| Formula | Symmetry | Case | Method | Remark | Result |
|---|---|---|---|---|---|
| hafnium oxide (HfO₂) | Pca2₁ | complex of a F substitutional on O and a Si substitutional on Hf (F_O–Si_Hf), charge 0, spin 1/2, on the O site with 3 Hf at a mean 2.10 Å, about C1 symmetry, nucleus: F with 2 Hf at 2.07 to 2.17 Å, part of the defect, 2.63 Å from the atom with the most spin | PBEsol on HSE06 geometries | this charge is never the stable one; the electron may be partly the host's own; in a test radical the isotropic part was over 25% off the all-electron value | ¹⁹F isotropic hyperfine interaction A_iso 237 MHz; axial component b of the fluorine-19 hyperfine interaction (A∥ = a_iso + 2b) 27.8 MHz |
| amorphous SiO₂ bearing 4.1 OH groups per square nanometer | - | O atom (in a molecule with no bond to the surface; bonded to C and Si; accepting an H bond from O; one of 2 alike) of intact adsorbed Si(nPr)(OMe)3, at a coverage of 0.69/nm² | HSE06 ΔSCF on r2SCAN+rVV10 geometries | not checked against measurements; one small patch, and a learned potential made the glass; the surface is metastable, as it has a lower form | core-level O 1s binding-energy shift (relative to O bonded to C and Si in gaseous Si(nPr)(OMe)3) 0.32 eV |